{"compound": "HfW4Si3C8", "space_group": "P3m1", "system": "+3% biaxial strain in the (0001) plane, other dimensions held", "method": "SevenNet-0 (machine-learned potential)", "elastic strain energy [meV atom⁻¹]": 26.96, "average in-plane stress (tensile positive) [GPa]": 10.94}
{"compound": "graphite (C)", "space_group": "P6₃/mmc", "system": "applied [112̄0]–[0001] shear of +3%", "method": "DFT-LDA", "elastic strain energy [meV atom⁻¹]": 0.132, "shear stress component [GPa]": 0.166}
{"compound": "trigonal AlSiSb", "space_group": "P3m1", "system": "(112̄0)-plane biaxial strain: +3%, cell clamped out of plane", "method": "GGA-PBEsol", "elastic strain energy [meV atom⁻¹]": 20.32, "average in-plane stress (tensile positive) [GPa]": 3.926}
{"compound": "α-GeSe", "system": "+3% biaxial strain parallel to (001)", "method": "r2SCAN+rVV10", "elastic strain energy [meV atom⁻¹]": 6.231, "average in-plane stress (tensile positive) [GPa]": 1.328}
{"compound": "orthorhombic Ga₂TeSe", "space_group": "Ima2", "system": "+1.5% biaxial strain parallel to (001)", "method": "r²SCAN", "elastic strain energy [meV atom⁻¹]": 1.913, "average in-plane stress (tensile positive) [GPa]": 0.733}
{"compound": "rhombohedral HfV₃O₆", "space_group": "R3̄", "system": "(0001)-plane biaxial strain: -2.4%, cell clamped out of plane", "method": "HSE", "remark": "doubtful: two programs disagree under PBEsol", "elastic strain energy [meV atom⁻¹]": 16.65}
{"compound": "Li2SnF6", "space_group": "P321", "system": "-1% biaxial strain in the (10-10) plane", "method": "GGA-PBEsol", "remark": "doubtful: the cell isn't fully relaxed", "elastic strain energy [meV atom⁻¹]": 0.591, "average in-plane stress (tensile positive) [GPa]": -0.542}
{"compound": "orthorhombic FeCoPtNi", "space_group": "Pmmm", "system": "-0.5% biaxial strain parallel to (001)", "method": "PET-OMat-S (machine-learned potential)", "elastic strain energy [meV atom⁻¹]": 0.540, "average in-plane stress (tensile positive) [GPa]": -1.412}
{"compound": "orthorhombic RbKC₂O₂", "space_group": "Cmcm", "system": "under uniaxial strain of +1.5% in the [010] direction", "method": "r²SCAN", "elastic strain energy [meV atom⁻¹]": 0.831, "stress along the uniaxial loading direction (positive for tension) [GPa]": 1.216}
{"compound": "rhombohedral LaAlO₃", "system": "applied [11̄00]–[112̄0] shear of +3.6%", "method": "CHGNet 0.3.0 (machine-learned potential)", "elastic strain energy [meV atom⁻¹]": 3.576, "shear stress component [GPa]": 3.111}
{"compound": "trigonal AlBN₂", "space_group": "P3m1", "system": "+1.5% biaxial strain parallel to (0001)", "method": "PET-OMat-S (machine-learned potential)", "elastic strain energy [meV atom⁻¹]": 5.914, "average in-plane stress (tensile positive) [GPa]": 7.367}
{"compound": "tetragonal MnFeZrGe₂", "space_group": "I4̄m2", "system": "+3% biaxial strain parallel to (110)", "method": "CHGNet 0.3.0 (machine-learned potential)", "elastic strain energy [meV atom⁻¹]": 12.85, "average in-plane stress (tensile positive) [GPa]": 4.320}
{"compound": "cubic CaMgCo₄", "space_group": "F4̄3m", "system": "under uniaxial strain of +0.75% in the [001] direction", "method": "PET-OMat-S (machine-learned potential)", "elastic strain energy [meV atom⁻¹]": 0.169, "stress along the uniaxial loading direction (positive for tension) [GPa]": 0.486}
{"compound": "rhombohedral MgAl₁₀O₁₆", "space_group": "R3m", "system": "under uniaxial strain of +0.8% in the [11̄00] direction", "method": "rigid-ion Morse (force field)", "elastic strain energy [meV atom⁻¹]": 0.497, "stress along the uniaxial loading direction (positive for tension) [GPa]": 2.217}
{"compound": "orthorhombic Mg₆Pd₂AlGa", "space_group": "Pmm2", "system": "+1% strain along the [010] axis, no transverse cell relaxation", "method": "SevenNet-0 (machine-learned potential)", "remark": "doubtful: it relaxed to a cell whose proportions differ from the given one's by over 8%", "elastic strain energy [meV atom⁻¹]": 0.393, "stress along the uniaxial loading direction (positive for tension) [GPa]": 0.600}
{"compound": "rhombohedral Sn₂Te₃", "space_group": "R3̄m", "system": "+1.2% biaxial strain parallel to (0001)", "method": "DFT-LDA", "remark": "doubtful", "elastic strain energy [meV atom⁻¹]": 1.131}